Calculated properties

crystal & case & functional & remark & phonon thermal conductivity at room temperature with the defect's mass mismatch but unchanged force constants [W/m·K] \\
\hline
4H-SiC & W$_\text{Si}$, 4H structure, k site of the Si sublattice, defect charge +2, 1e20 defects per cm³, phonon-carrier scattering excluded, isotropic average & PBEsol (partly with r²SCAN force constants) + T-matrix and Boltzmann transport & the same calculation in r2SCAN missed its lab check on dopants that give free carriers; from a small supercell, whose images affect the defect strongly & 135 \\